{"compound": "monoclinic SrPbDyTaO₆", "space_group": "P2₁/c, no. 14", "method": "DFT (r2SCAN)", "bulk modulus B [GPa]": 121}